First-principles data

| formula | case | functional | remark | energy of mixing from TiSSe and ZrSSe as such sheets [meV/atom] |
|---|---|---|---|---|
| ZrTi₃S₄Se₄ | sheet | SevenNet-l3i5 (machine-learned potential) | doubtful: the cell and its end members may not have kept one structure | 17.41 |